First-principles data

HSE run on wurtzite AlN with 12.5% Zn and 4.17% Mo on the cation sublattice, relaxed lattice parameters and positions (zero stress), one Al₄₀Zn₆Mo₂N₄₈ SQS, no configurational averaging finished: static dielectric tensor component ε11 = ε22 at constant strain (3 ∥ c) = 9.08, c-axis static dielectric constant, strain-clamped = 11.48
r²SCAN+rVV10 run on cerium-doped tetragonal-phase Hf₀.₅Zr₀.₅O₂ (P42/nmc), doping level 3.12% of cation sites, relaxed lattice parameters and positions (zero stress), one Zr₁₆Hf₁₅CeO₆₄ SQS, no configurational averaging (remark: not checked against measurements) finished: bulk modulus (Voigt–Reuss–Hill average) = 200 GPa, polycrystalline shear modulus in the Hill approximation = 75 GPa